DFT results

- calcium azide (space group Fddd): r2SCAN mass per unit volume 2.24 g/cm^3, energy above the convex hull of competing phases 86 meV per atom, energy of cohesion 4.60 eV atom⁻¹; vs measured: density = 2.2 g/cm³